DFT results

Compound, Symmetry, Method, Bulk modulus [GPa]
hexagonal TaMoMn₃Si, P6₃mc, DFT (r2SCAN), 214